| Compound | Symmetry | Theory | Maximum spin moment within an atomic sphere [μ_B] | Energy difference E_non-AM − EAM between the most stable non-altermagnetic and altermagnetic orders [meV per magnetic atom] |
|---|---|---|---|---|
| tetragonal NiZnCaF6 | P42nm | r²SCAN+U | 1.76 | -0.5 |